First-principles data

- indium (#139): rev-vdW-DF2 density of states within about 0.4 eV of the Fermi level 0.411 states/eV per atom